Computed values

Task: estimate the r2SCAN with semicore states result for a Zn atom (bonded to 4 O at 1.90 to 1.99 Å) in amorphous InGaZnO$_4$ with a low mass density of 4.75 g cm⁻³ (defect-free, melt-quenched sample 5) (remark: such values missed their lab check; a learned potential made the glass; the sign means little, as η is near 1).
Answer: C_Q(⁶⁷Zn) 18.0 MHz